Relaxed structures from a DFT study of Ga on Al's site near the interface of Al2O3 on GaN(0001)

They can include metastable forms and reference structures, such as a clean host or a free molecule. Learned potentials proposed many of the starting structures, and made any amorphous part.

A periodic cell (Al103Ga151H8N150O158, charge -2), relaxed in HSE06:
570
Lattice="11.037 11.47 0 -11.92 11.47 0 -0.3313 -0.3754 23.6772" pbc="T T T"
N 0.791 10.1 0.033
N 5.151 14.723 -0.002
N 0.352 21.571 0.036
N 2.534 4.003 0.077
N -0.529 4.798 0.137
N -3.617 5.503 0.059
N 4.743 6.263 0.11
N 8.301 13.933 0.126
N 2.091 15.496 0.086
N -0.984 16.272 0.146
N -4.08 16.982 0.055
N 0.34 1.697 0.205
N -4.504 8.557 0.162
N 6.943 8.579 0.171
N -7.564 9.383 0.189
N 3.887 9.373 0.18
N 6.09 11.657 0.247
N -0.109 13.176 0.202
N -3.183 13.97 0.204
N -6.315 14.722 0.162
N 4.31 17.748 0.199
N 1.683 7.064 0.25
N -1.424 7.84 0.281
N -2.317 10.879 0.299
N 9.15 10.904 0.3
N -5.369 11.651 0.257
N 1.239 18.548 0.256
N -1.89 19.32 0.306
Ga -8.93 10.641 0.727
Ga 2.535 10.641 0.731
Ga -6.758 12.929 0.741
Ga 4.708 12.969 0.669
Ga -9.755 13.669 0.706
Ga 1.713 13.681 0.681
Ga 6.911 15.216 0.678
Ga -1.004 3.019 0.774
Ga 4.289 4.51 0.786
Ga 1.225 5.245 0.793
Ga -1.903 6.019 0.8
Ga -4.917 6.757 0.783
Ga 3.486 7.573 0.791
Ga 0.346 8.369 0.823
Ga -5.796 9.832 0.826
Ga 5.646 9.845 0.827
Ga -0.516 11.352 0.794
Ga -1.438 14.493 0.797
Ga -4.525 15.24 0.764
Ga 3.87 15.947 0.758
Ga 0.778 16.723 0.789
Ga -2.36 17.49 0.806
Ga -5.385 18.234 0.756
Ga 3.039 19.061 0.817
Ga -0.108 19.839 0.827
Ga -0.955 22.815 0.799
Ga -2.78 9.093 0.878
Ga 8.669 9.099 0.893
Ga -3.594 12.21 0.855
Ga 7.851 12.212 0.861
N 2.117 2.208 2.682
N -0.975 2.978 2.729
N 4.3 4.507 2.741
N 1.23 5.266 2.742
N -4.945 6.795 2.744
N 6.522 6.797 2.733
N 3.44 7.567 2.742
N -8.937 10.633 2.704
N 2.54 10.631 2.705
N -0.519 11.384 2.746
N 10.954 11.382 2.745
N -6.734 12.912 2.709
N 4.742 12.921 2.67
N 1.673 13.682 2.669
N -4.519 15.218 2.741
N 6.958 15.205 2.687
N 3.867 15.97 2.725
N 0.785 16.746 2.743
N -1.863 6.024 2.757
N 0.358 8.336 2.765
N -2.749 9.093 2.811
N 8.717 9.102 2.818
N -5.824 9.862 2.768
N 5.64 9.866 2.767
N -3.626 12.169 2.795
N 7.844 12.17 2.789
N -1.409 14.455 2.752
N -2.313 17.499 2.764
N 2.996 19.046 2.758
N -0.09 19.812 2.767
Ga 2.989 12.415 3.336
Ga 5.199 14.693 3.332
Ga 0.355 1.703 3.361
Ga 2.544 3.983 3.373
Ga -0.535 4.757 3.385
Ga -3.634 5.505 3.361
Ga 4.761 6.288 3.372
Ga 1.677 7.049 3.384
Ga -1.415 7.809 3.388
Ga -4.514 8.575 3.405
Ga 6.948 8.577 3.404
Ga -7.606 9.368 3.368
Ga 3.863 9.362 3.365
Ga 0.798 10.119 3.396
Ga -2.292 10.888 3.396
Ga 9.178 10.893 3.402
Ga -5.398 11.657 3.383
Ga 6.062 11.663 3.37
Ga -8.492 12.408 3.36
Ga -0.08 13.175 3.361
Ga -3.183 13.959 3.388
Ga 8.286 13.961 3.376
Ga -6.282 14.697 3.352
Ga 2.105 15.455 3.354
Ga -0.977 16.235 3.391
Ga -4.082 16.993 3.383
Ga 4.322 17.753 3.355
Ga 1.231 18.523 3.387
Ga -1.863 19.284 3.39
Ga 0.357 21.59 3.399
N 0.352 1.693 5.322
N 2.541 3.982 5.332
N -0.532 4.748 5.342
N -3.625 5.518 5.315
N 4.761 6.291 5.325
N 1.669 7.04 5.337
N -1.41 7.808 5.341
N -4.506 8.591 5.348
N -7.608 9.363 5.322
N 3.867 9.354 5.321
N 0.789 10.106 5.343
N -2.287 10.882 5.348
N -5.395 11.655 5.331
N 6.078 11.652 5.322
N -8.494 12.408 5.316
N 2.986 12.407 5.302
N -0.088 13.165 5.323
N -3.175 13.944 5.344
N 8.303 13.94 5.335
N -6.277 14.697 5.312
N 5.205 14.696 5.296
N 2.101 15.457 5.317
N -0.975 16.227 5.347
N -4.071 16.995 5.333
N 4.321 17.765 5.311
N 1.226 18.517 5.338
N -1.856 19.283 5.343
N 0.346 21.58 5.346
N 6.964 8.589 5.351
N 9.187 10.884 5.352
Ga 4.316 4.499 5.94
Ga -4.944 6.799 5.946
Ga -8.043 7.571 5.946
Ga 4.747 12.919 5.947
Ga 3.877 15.973 5.92
Ga -0.086 -0.083 5.997
Ga 2.105 2.2 5.985
Ga -0.965 2.962 5.981
Ga -4.069 3.739 5.951
Ga 1.227 5.261 5.991
Ga -1.863 6.025 5.964
Ga 6.531 6.8 5.965
Ga 3.433 7.568 5.956
Ga 0.351 8.321 5.982
Ga -2.726 9.094 5.972
Ga 8.745 9.094 5.975
Ga -5.838 9.871 5.957
Ga 5.633 9.87 5.962
Ga -8.931 10.631 5.979
Ga 2.548 10.629 5.97
Ga -0.523 11.387 5.989
Ga -3.621 12.153 5.967
Ga 7.847 12.151 5.968
Ga -6.73 12.919 5.959
Ga 1.668 13.674 5.971
Ga -1.405 14.438 5.981
Ga -4.511 15.21 5.962
Ga 0.788 16.735 5.984
Ga -2.306 17.499 5.973
Ga -0.094 19.793 5.984
N 2.099 2.195 7.944
N -0.952 2.945 7.943
N -4.06 3.739 7.9
N 4.317 4.502 7.885
N -1.865 6.018 7.914
N -4.932 6.817 7.889
N 6.543 6.809 7.908
N -8.048 7.576 7.894
N 3.43 7.566 7.904
N 0.354 8.309 7.935
N -2.705 9.092 7.922
N -5.838 9.883 7.9
N 5.631 9.878 7.911
N -8.942 10.631 7.925
N 2.54 10.623 7.92
N -0.508 11.373 7.944
N -3.614 12.142 7.917
N 7.85 12.134 7.923
N -6.739 12.918 7.906
N 4.74 12.919 7.894
N 1.664 13.671 7.932
N -1.396 14.425 7.94
N -4.505 15.206 7.912
N 3.879 15.984 7.864
N -2.311 17.49 7.921
N -0.091 19.781 7.936
N -3.157 20.558 7.924
N 1.222 5.255 7.962
N -11.994 11.373 7.954
N 0.783 16.732 7.953
Ga -2.737 2.449 8.536
Ga -6.704 6.303 8.482
Ga 4.77 6.291 8.498
Ga -4.494 8.62 8.511
Ga 6.979 8.613 8.523
Ga -7.606 9.367 8.531
Ga 3.864 9.354 8.546
Ga -3.175 13.925 8.548
Ga -6.279 14.697 8.526
Ga 5.196 14.704 8.499
Ga 2.138 15.452 8.536
Ga 0.356 1.663 8.642
Ga 2.574 3.971 8.553
Ga -0.57 4.743 8.578
Ga -3.633 5.53 8.551
Ga 1.68 7.052 8.576
Ga -1.406 7.787 8.579
Ga -10.685 10.08 8.611
Ga 0.796 10.081 8.607
Ga -2.276 10.881 8.579
Ga 9.195 10.872 8.585
Ga -5.393 11.671 8.553
Ga 6.067 11.668 8.565
Ga -8.491 12.401 8.595
Ga 2.988 12.397 8.575
Ga -0.087 13.14 8.619
Ga -1.006 16.221 8.577
Ga -4.073 16.991 8.569
Ga 1.242 18.526 8.571
Ga -1.852 19.259 8.584
N -6.689 6.326 10.402
N 4.785 6.299 10.418
N -4.48 8.676 10.439
N 5.195 14.724 10.424
N -2.731 2.45 10.469
N 2.603 3.964 10.511
N -0.6 4.735 10.549
N -3.664 5.536 10.508
N -1.4 7.75 10.53
N 6.987 8.656 10.452
N -7.61 9.383 10.461
N 3.851 9.354 10.485
N -2.248 10.888 10.525
N 9.215 10.873 10.531
N -5.401 11.72 10.492
N 6.035 11.711 10.519
N -8.508 12.398 10.549
N 2.966 12.387 10.525
N -3.166 13.93 10.483
N -6.281 14.706 10.457
N 2.173 15.449 10.493
N -1.03 16.218 10.544
N -4.099 16.987 10.529
N -1.846 19.224 10.529
N 0.358 1.624 10.643
N 1.699 7.021 10.554
N -10.671 10.011 10.567
N 0.809 10.014 10.567
N -0.089 13.108 10.605
N 1.269 18.497 10.552
Ga -4.079 3.72 11.035
Ga 1.227 5.209 11.001
Ga 0.794 16.684 11.005
Ga -0.997 2.919 11.145
Ga 4.382 4.54 11.087
Ga -4.962 6.881 11.067
Ga 6.516 6.854 11.069
Ga -7.977 7.6 11.07
Ga 3.492 7.562 11.101
Ga -2.694 9.111 11.086
Ga -5.837 9.935 11.065
Ga 5.627 9.904 11.074
Ga -1.429 14.406 11.14
Ga -4.52 15.177 11.091
Ga 3.947 16.034 11.067
Ga -3.15 20.562 11.11
Ga 2.133 2.207 11.239
Ga 0.347 8.234 11.249
Ga -8.932 10.603 11.2
Ga 2.544 10.606 11.205
Ga -3.618 12.148 11.182
Ga 7.839 12.137 11.163
Ga -6.746 12.961 11.175
Ga 4.696 13.001 11.176
Ga 1.691 13.68 11.171
Ga -0.097 19.699 11.246
Ga -1.941 6.017 11.259
Ga -11.986 11.248 11.302
Ga -0.495 11.277 11.288
Ga -2.372 17.492 11.27
H -3.555 12.133 12.728
H 7.872 12.111 12.702
O 1.105 5.028 12.828
O 6.572 7.339 12.832
O -4.885 7.434 12.815
O 0.664 16.475 12.832
O 3.87 7.416 12.896
O -7.569 7.571 12.864
O -2.369 8.965 12.909
O 5.304 9.928 12.882
O -6.148 10.096 12.866
O 4.301 13.495 12.929
O -4.591 14.779 12.908
O 6.885 14.836 12.852
O -7.167 16.15 12.933
O 4.364 16.3 12.902
O -2.875 20.379 12.928
O -7.028 13.222 12.999
O 1.417 13.89 12.999
O 1.888 2.482 13.088
O -1.07 2.977 13.074
O -2.444 6.126 13.106
O -0.211 10.731 13.073
O -8.937 10.812 13.057
O 2.565 10.84 13.079
O -1.49 14.477 13.066
O -2.847 17.601 13.111
O -0.215 19.284 13.13
O -0.707 22.126 13.087
O 0.249 7.862 13.162
Al -3.314 7.675 13.645
Al 5.18 14.815 13.737
Al -3.81 19.086 13.693
Al 0.517 3.59 13.794
Al 5.274 8.309 13.818
Al -6.175 8.493 13.799
Al -6.316 14.686 13.805
Al 0.119 15.015 13.784
Al -2.757 2.869 13.875
Al 0.827 6.369 13.937
Al -7.32 11.094 13.937
Al -3.136 14.354 13.9
Al 3.632 17.608 13.884
Al 0.416 17.833 13.928
Al 4.013 5.977 13.958
Al -0.865 9.235 14.048
Al 4.147 10.816 13.954
Al -1.369 20.603 14.082
Al -10.339 11.041 14.285
Al 1.127 11.218 14.304
Al 2.481 13.87 14.449
Al -9.087 13.852 14.633
O 8.227 12.761 14.724
O 2.024 17.681 14.713
O -0.293 5.185 14.789
O 2.398 6.189 14.778
O -4.478 8.638 14.819
O 6.932 8.599 14.846
Al -2.161 5.715 14.895
O -7.2 9.533 14.95
O -3.151 12.838 14.86
O -0.689 16.73 14.861
Al -2.524 17.224 14.885
O 4.218 9.363 14.984
O 5.086 11.911 14.961
O -7.802 15.067 15.044
O 3.729 15.081 14.974
O 5.079 6.821 15.05
O -6.4 6.942 15.051
O -1.82 7.596 15.077
O -6.255 11.95 15.106
O -8.764 12.132 15.124
O -2.933 15.53 15.134
O -2.248 19.098 15.104
O 0.447 0.716 15.168
O -2.493 3.985 15.161
O 0.739 9.704 15.23
O -1.951 10.238 15.209
O 9.415 10.207 15.186
O 2.616 12.22 15.185
O -0.037 12.351 15.157
O 6.246 14.41 15.183
O 0.261 21.003 15.206
Al 9.714 11.911 15.333
O -5.252 14.419 15.289
O 1.015 14.61 15.297
O 1.316 3.103 15.4
Al -1.721 11.96 15.539
O -4.339 17.479 15.522
O -3.987 5.896 15.565
Al 6.582 12.604 15.55
Al -4.765 12.655 15.684
Al -3.403 9.551 15.909
Al 7.936 9.608 15.92
Al -4.945 7.316 16.09
Al 6.478 7.28 16.13
Al -4.437 15.765 16.218
Al -4.016 4.194 16.262
Al 2.335 6.485 16.531
O -4.077 11.031 16.506
O 7.236 11.066 16.529
Al -7.311 12.242 16.52
Al 4.056 12.308 16.468
Al 2.031 18 16.453
Al 0.568 1.906 16.624
Al -0.207 4.971 16.594
Al -7.353 9.174 16.622
Al 4.03 9.133 16.679
Al 0.231 13.529 16.674
Al 3.885 15.446 16.704
Al -0.553 16.653 16.671
O -1.168 1.346 16.826
O -8.806 8.227 16.806
O 0.315 18.188 16.783
O -1.794 5.744 16.893
O 0.667 6.407 16.901
O 2.517 8.214 16.855
Al 0.973 9.191 16.889
Al -7.562 15.43 16.863
Al 0.511 20.379 16.855
Al -1.814 7.528 17.035
O -3.484 8.15 17.002
O -2.18 17.319 16.99
O 7.935 8.253 17.07
O -1.421 12.714 17.104
O -8.077 13.715 17.143
Al -2.322 19.104 17.06
O 5.704 12.888 17.152
O -5.992 16.203 17.245
O 5.296 8.041 17.349
O -6.103 8.078 17.339
O 3.4 13.847 17.256
O 5.474 15.988 17.332
O 3.174 5.228 17.385
O -0.695 8.865 17.395
O 3.955 10.753 17.44
O -5.571 12.793 17.364
O 2.764 16.702 17.374
O -1.19 20.435 17.404
O -0.139 3.469 17.503
O -7.459 10.735 17.484
O -0.172 15.166 17.465
O -3.539 15.3 17.714
O -3.004 3.772 17.756
Al -1.908 2.427 17.99
Al 6.69 11.825 18.043
O -10.383 12.788 18.043
Al -4.547 11.527 18.103
O 1.181 12.874 18.103
O -9.93 9.783 18.449
O 1.542 9.895 18.481
Al -2.89 16.687 18.638
Al -2.44 5.316 18.681
O 8.039 12.633 18.726
Al -1.738 12.498 18.849
Al -8.837 13.754 18.754
O -1.784 7.102 18.924
O -3.499 12.622 18.934
Al 2.803 13.78 18.918
Ga -4.669 14.13 18.86
Al -6.398 7.681 19.043
Al -1.224 9.408 19.03
O -2.907 9.928 18.991
O -2.185 18.855 19.006
Al 5.064 7.711 19.078
O -7.629 15.168 19.087
Al -1.666 20.745 19.119
O -5.545 10.644 19.248
O 5.877 10.825 19.242
O -0.692 11.086 19.194
Al -10.389 11.376 19.18
Al 1.05 11.481 19.227
Al -6.043 16.115 19.157
Al 5.44 16.096 19.159
O 1.944 3.584 19.34
Al 3.024 5.134 19.314
Al -0.114 15.066 19.333
O -1.076 22.475 19.325
Al 0.2 3.45 19.45
O -6.829 6.009 19.369
O 1.672 6.601 19.441
O 3.716 8.831 19.41
O 8.666 10.142 19.393
Al -7.356 10.645 19.364
Al 4.056 10.662 19.351
O 1.738 15.178 19.389
O -1.232 16.516 19.375
Al 2.49 16.818 19.385
O 1.203 18.124 19.438
O -0.95 2.143 19.503
O -0.829 4.911 19.491
O 4.678 6.081 19.525
O -7.724 8.8 19.455
Al 1.909 8.41 19.62
O -8.528 12.101 19.583
O 2.965 12.098 19.636
O -3.959 5.163 19.7
Al 9.389 11.934 19.673
O 4.38 14.738 19.664
O -4.358 16.834 19.71
Al 1.507 19.914 19.668
Al -0.195 6.645 19.767
O -1.04 13.729 19.756
Al -0.688 18.183 19.84
Al -4.299 9.566 19.859
Al 7.085 9.751 19.905
O -4.988 8.006 19.976
O 6.465 8.17 19.971
O 0.061 8.508 20.002
O -0.311 20.011 20.139
O -10.305 11.193 21.125
O 1.121 11.193 21.116
O 3.02 5.098 21.27
O -7.481 10.637 21.312
O 3.953 10.618 21.329
O 0.151 15.362 21.341
O 2.642 16.662 21.308
O 0.506 3.585 21.375
O 1.994 8.644 21.447
O 8.862 12.108 21.419
O 6.285 13.576 21.375
O -0.686 6.33 21.54
O -9.421 8.653 21.49
Al 4.785 14.429 21.53
O -6.146 16.126 21.507
O -2.52 3.859 21.607
Al -3.88 5.121 21.64
O -4.132 9.692 21.606
Al 2.713 11.949 21.649
Al -8.71 11.957 21.627
O -2.594 12.162 21.607
O -5.226 13.457 21.551
O -8.359 13.809 21.578
O 2.967 13.787 21.583
O -2.996 15.336 21.597
O 5.363 16.255 21.561
Al -4.328 16.618 21.598
O -1.224 17.811 21.555
O -3.435 6.895 21.737
O -1.433 9.282 21.727
Al 0.451 9.609 21.742
O 7.213 9.804 21.674
Al 2.244 3.626 21.846
O -6.634 7.653 21.786
O 4.806 7.657 21.765
O -3.959 18.421 21.774
O -1.917 20.748 21.767
Al 0.041 21.067 21.753
Al -0.878 4.541 21.927
Al 4.465 5.886 21.869
Al -4.823 8.048 21.901
Al 6.593 8.11 21.904
Al 7.9 13.61 21.913
Al 1.81 15.175 21.852
Al -1.344 16.009 21.933
Al -7.796 9.016 22.002
Al 3.62 9.004 21.994
Al -3.543 13.562 21.971
Al -6.608 14.372 21.954
Al 4.058 17.385 22.018
Al -1.835 7.545 22.124
Al -2.671 10.55 22.127
Al 8.754 10.494 22.156
Al -2.344 19.023 22.155
H -0.012 1.309 22.863
H 1.339 6.713 22.909
H 5.799 11.247 22.905
H -5.669 11.283 22.914
H -0.528 12.773 22.861
H 0.911 18.197 22.914
N -8.811 12.002 23.644
N 2.645 11.993 23.646
